Cu2Au (Cmcm, no. 63) was studied in HSE06 hybrid DFT (remark: doubtful: it includes the strain energy of another functional's geometry), where its formation energy equals -0.06 eV atom⁻¹. Pt2Ir2PdV (C2/m, no. 12) (1/1 superlattice) was studied in DFT (PBEsol), where its formation energy equals -0.16 eV atom⁻¹. Within r2SCAN meta-GGA, PtNiO4 (P-3m1, no. 164) (4/4 superlattice) (remark: doubtful: it includes the strain energy of another functional's geometry) is found to have a formation energy of -0.62 eV atom⁻¹. NbWIr6 (P-6m2) (1 + 1 superlattice) was studied in rSCAN (remark: doubtful: it includes the strain energy of another functional's geometry), where its formation energy equals -0.51 eV atom⁻¹. Within TM, Ni2Nb (Fd-3m, no. 227) (remark: doubtful: it includes the strain energy of another functional's geometry) is found to have a formation energy of -0.19 eV atom⁻¹. Within MS-PBEl, ZrGe (Pnma, no. 62) (remark: doubtful: it includes the strain energy of another functional's geometry) is found to have a formation energy of -0.90 eV atom⁻¹. V4W (I4/m, no. 87) was studied in AM05 (remark: doubtful: it includes the strain energy of another functional's geometry), where its formation energy equals -0.03 eV atom⁻¹. Within BLYP, Fe3Mn (P4/mmm, no. 123) (remark: doubtful: it includes the strain energy of another functional's geometry) is found to have a formation energy of 0.09 eV atom⁻¹.